Simulation summary

formula	space group	theory	result
Ir3ScSi7	R-3c, rhombohedral	r2SCAN meta-GGA	average QTAIM atomic volume of Sc 10.7 Å3; average QTAIM atomic volume of Ir 22.5 Å3; average QTAIM atomic volume of Si 12.0 Å3
MgRb2H3F	Immm, orthorhombic	r2SCAN meta-GGA	electron DOS effective mass 0.93 m0; 300 K effective density of conduction-band states N_C 2.3e+19 per cm³; ΔE to next CB 0.64 eV; hole effective mass 1.8 m0; effective hole mass for density of states calculations 3.7 m0; N_v at 300 K 1.8e+20 per cm³
PtIrMgSc	P4mm, tetragonal	r2SCAN meta-GGA	spectral extent of optical hyperbolicity 0.00 eV; average interband ε₂ between 800 and 2500 nm 70
Ga5Rh9Y4	R-3m, rhombohedral	r2SCAN meta-GGA	average QTAIM atomic volume of Y 15.4 Å3; average QTAIM atomic volume of Rh 19.9 Å3; average QTAIM atomic volume of Ga 13.3 Å3